A configurationally random alloy of Y5Ge1.5Ga1.5 (P63/mcm, #193) was studied in DFT-r2SCAN, where its formation energy equals -0.8 eV per atom.
A configurationally random alloy of Gd0.25Y1.75Ti2O7 (Fd-3m, #227) was studied in DFT-r2SCAN, where its formation energy equals -3.6 eV per atom.